The recoil ejection of HfBr from the surface of a-HfO2 with 6.7 OH per nm², modified by swapping OH for Br at 1.7 per nm² (16.45 eV kick of the HfBr group as a whole away from the surface along its normal, attached through 5 Hf-O bonds, Hf 2.58 Å below the topmost atom, 1.19 nm² cell at 0 K, one trajectory, fragment = kicked atoms with any co-departing ligands, minus dropped ones) was studied in r²SCAN molecular dynamics (remark: may be off, as the trajectory didn't conserve energy well; a learned potential made the glass), where its rise of the departing fragment at 14.8 fs equals 0.51 angstrom, its rise of the departing fragment at 31.3 fs equals 1.02 angstrom, its rise of the departing fragment at 50.8 fs equals 1.54 angstrom, its rise of the departing fragment at 73.3 fs equals 2.01 angstrom, its rise of the departing fragment at 101.78 fs equals 2.52 angstrom and its rise of the departing fragment at 133.28 fs equals 3.01 angstrom.